Computed values

With RPBE//rev-vdW-DF2, we obtain for cyclo[CCHCHCHCH] adsorbed on Si-terminated C54-TiSi2(111) precovered with 2.2 Ti(Cp) per nm² (A = 1.82 nm²) (remark: the same calculation in rev-vdW-DF2 missed its lab check on clean surfaces; the surface itself rearranges; the clean surface's cell may differ in width) a ΔE_ads relative to the clean surface (positive = weaker adsorption) of 0.88 eV.
With r²SCAN+rVV10//rev-vdW-DF2, we obtain for HF adsorbed on Ru(0001) precovered with 9.8 O per nm² (1.02 nm² cell) (remark: the same calculation in rev-vdW-DF2 missed its lab check on clean surfaces; it binds differently on the clean surface) a ΔE_ads relative to the clean surface (positive = weaker adsorption) of -0.36 eV.
With rev-vdW-DF2, we obtain for Rh(acac) adsorbed on Rh(111) precovered with 2.5 I per nm² (1.57 nm² cell, acac: acetylacetonate) (remark: this method missed its lab check on clean surfaces; the clean surface's cell may differ in width) a ΔE_ads relative to the clean surface (positive = weaker adsorption) of -0.19 eV.
Calculations on Al(CH3)3 adsorbed on the Al-terminated RuAl(100) surface precovered with 14.9 Al atoms/nm² (A = 1.07 nm²) with RPBE//rev-vdW-DF2 (remark: the same calculation in rev-vdW-DF2 missed its lab check on clean surfaces; an adsorbed state may be short-lived; the layer is metastable; it binds differently on the clean surface) yield a ΔE_ads relative to the clean surface (positive = weaker adsorption) of 0.63 eV.
Calculations on F-precovered Mo(110) (10.7 F per nm²) with adsorbed CHOH (A = 1.12 nm²) with RPBE//rev-vdW-DF2 (remark: the same calculation in rev-vdW-DF2 missed its lab check on clean surfaces; the layer rearranges into a higher form than its reference, and a lower one may exist; an adsorbed state may be short-lived; the layer has a lower arrangement that the search missed) yield a ΔE_ads relative to the clean surface (positive = weaker adsorption) of 0.14 eV.
Calculations on H2 on Ir(111) in the presence of preadsorbed EtCp (1.2 ligands/nm²) (A = 1.61 nm²) with RPBE//rev-vdW-DF2 (remark: the same calculation in rev-vdW-DF2 missed its lab check on clean surfaces; the clean surface's cell may differ in width) yield a ΔE_ads relative to the clean surface (positive = weaker adsorption) of -0.01 eV.
With RPBE//rev-vdW-DF2, we obtain for Cu(acac)2 adsorbed on Al-terminated θ-CuAl2(001) precovered with 1.6 acac per nm² (1.83 nm² cell, acac: acetylacetonate) (remark: the same calculation in rev-vdW-DF2 missed its lab check on clean surfaces; the surface itself rearranges; the layer rearranges into a higher form than its reference, and a lower one may exist; it may split as it lands; a bond is so stretched that an adsorbate may be little more than its pieces) a ΔE_ads relative to the clean surface (positive = weaker adsorption) of 1.36 eV.
Calculations on AlH3(N(CH3)3) adsorbed on Al/Ni-terminated NiAl(110) precovered with 3.7 (Cp) per nm² (A = 1.64 nm²) with rev-vdW-DF2 (remark: this method missed its lab check on clean surfaces; the clean surface's cell may differ in width) yield a ΔE_ads relative to the clean surface (positive = weaker adsorption) of 0.99 eV.
Calculations on the SiH3N(CH3)2 adsorbate on the NiSi(111) slab with mixed Ni–Si termination and a pre-existing adlayer of 1.7 CH2CHCH2 units per nm² (A = 1.16 nm²) with r²SCAN+rVV10//rev-vdW-DF2 (remark: the same calculation in rev-vdW-DF2 missed its lab check on clean surfaces; an adsorbed state may be short-lived; it may split as it lands; it binds differently on the clean surface) yield a ΔE_ads relative to the clean surface (positive = weaker adsorption) of 0.32 eV.
Calculations on SiI2 adsorbed on Co/Si-terminated CoSi(100) precovered with 7.7 O per nm² (1.17 nm² cell) with rev-vdW-DF2 (remark: this method missed its lab check on clean surfaces; the surface itself rearranges; the layer rearranges into a higher form than its reference, and a lower one may exist; an adsorbed state may be short-lived; the layer has a lower arrangement that the search missed) yield a ΔE_ads relative to the clean surface (positive = weaker adsorption) of 0.50 eV.
Calculations on SiH4 adsorbed on Ni-terminated δ-Ni2Si(100) (axes b < a < c) precovered with 1.9 (EtCp) per nm² (A = 1.57 nm²) with RPBE//rev-vdW-DF2 (remark: the same calculation in rev-vdW-DF2 missed its lab check on clean surfaces; it may split as it lands; the clean surface's cell may differ in width) yield a ΔE_ads relative to the clean surface (positive = weaker adsorption) of 0.57 eV.
With r²SCAN+rVV10//rev-vdW-DF2, we obtain for SiH3SiH2 adsorbed on Si-terminated CoSi2(111) precovered with 3.6 CO per nm² (1.12 nm² cell) (remark: the same calculation in rev-vdW-DF2 missed its lab check on clean surfaces; a bond is so stretched that an adsorbate may be little more than its pieces) a ΔE_ads relative to the clean surface (positive = weaker adsorption) of 0.95 eV.
With optB88-vdW//rev-vdW-DF2, we obtain for SiCl3 on Si-terminated tetragonal MoSi2(112) with 16.9 preadsorbed F atoms per nm² (A = 1.24 nm²) (remark: the same calculation in rev-vdW-DF2 missed its lab check on clean surfaces; the surface itself rearranges; the layer rearranges into a higher form than its reference, and a lower one may exist; an adsorbed state may be short-lived; may include a further rebuilding of the surface) a ΔE_ads relative to the clean surface (positive = weaker adsorption) of 1.80 eV.